Simulation summary

C at an interstitial site near the interface between (0001)-oriented 4H-SiC and its Al₂O₃ overlayer (0.5 Å into the amorphous Al2O3 from interface 2, the C face, (000-1), of 4H-SiC against Al2O3, bonded to 1 C + 3 Si at charge +2, bonded to 2 Al + 1 C + 1 Si at charge -4, Fermi level at the VBM of 4H-SiC, against graphite) was studied in DFT-r2SCAN (remark: one site in one model; includes a wider rearrangement of the stack; its depth differs with its charge; not checked against measurements), where its E_f (q = +2) equals 0.85 eV and its E_f (q = +1) equals 1.55 eV.
Within DFT-HSE06, substitutional N on an O site near the amorphous SiO₂/amorphous InGaZnO₄ interface (0.3 Å into the amorphous SiO2 from interface 1, at a site bonded to 1 In + 1 Si + 1 Zn, Fermi level at the VBM of amorphous InGaZnO4, against N2 molecules and O2 molecules) (remark: one site in one model; includes a wider rearrangement of the stack; not converged with the cell's size; an unsure charge correction; its depth differs with its charge; not checked against measurements) is found to have an E_f (q = +5) of -4.44 eV.
Within r2SCAN+rVV10//rev-vdW-DF2, BOC(CH₃)(CHC(CH₃)(O))(ads) on Rh(100) (remark: the same calculation in rev-vdW-DF2 missed its lab check) is found to have a formation energy relative to BH₃(g), H₂O(g), CH₄(g) and H₂(g) of 1.41 eV.
Hf/N-terminated HfN(100) with adsorbed Hf(HF)(NH)F₂ was studied in optB88-vdW//rev-vdW-DF2 (remark: the same calculation in rev-vdW-DF2 missed its lab check; some starts fell apart, so it may be short-lived), where its E_f (vs. Hf(s), HF(g), NH₃(g), H₂(g)) equals -6.65 eV.